Computed values

At the r²SCAN level, Pt$_{4}$GeV in P-6m2 (-2.4% (0001) biaxial strain) (remark: doubtful: the average over energy may be far from the value at the Fermi level itself, and can even change the other way) shows a DOS within ~0.2 eV of E$_{F}$ of 0.799 states/eV per atom.

At the GGA-PBE level, Mg2C2O3Se3 in C2 shows an E$_{f}$ of -0.96 eV/atom.